{"formula": "a-SiO₂ (4.1 OH/nm²)", "case": "surface O atom (bonded to Si, and to In of the adsorbate; 0.5 Å below the adsorbate-free surface's top heavy atom; one of 2 alike) beside the adsorbed product of the step O-H* + (O)2InMe* → (O)3In* + CH4 (earlier: InMe3 binds at O-H and loses Me as CH4, then the grafted group loses Me as CH4 to another O-H), adsorbed at an areal density of 0.69/nm²", "xc": "r2SCAN ΔSCF on r2SCAN+rVV10 geometries", "remark": "its lab check passed, but had no case like this; one small patch, and a learned potential made the glass; the surface is metastable, as it has a lower form; the product may have lower forms", "binding energy Eb of the oxygen 1s level with respect to the vacuum level of the surface without adsorbates (calibrated to one measured line) [eV]": 537.26, "O 1s CLS relative to the substrate component [eV]": -0.94, "initial-state component of the O 1s binding energy shift with respect to the substrate line [eV]": -0.38, "relaxation contribution to the O 1s chemical shift with respect to the substrate peak [eV]": -0.56}